## titanium disilicide (Fddd), (111) cleavage, C54 structure, axes b < a < c
DFT (r2SCAN) results
remark: this method missed its lab check; leaves out plastic flow and lattice trapping
ideally brittle (Griffith) mode I toughness, minimised over crack front orientation: 0.98 MPa m^0.5
ideally brittle (Griffith) mode I toughness, maximised over crack front orientation: 0.99 MPa m^0.5

## zinc (P6_3/mmc), (10-10) cleavage
DFT (r2SCAN) results
remark: this method missed its lab check; may depend on the slab's thickness; leaves out plastic flow and lattice trapping
ideally brittle (Griffith) mode I toughness, minimised over crack front orientation: 0.476 MPa m^0.5
ideally brittle (Griffith) mode I toughness, maximised over crack front orientation: 0.585 MPa m^0.5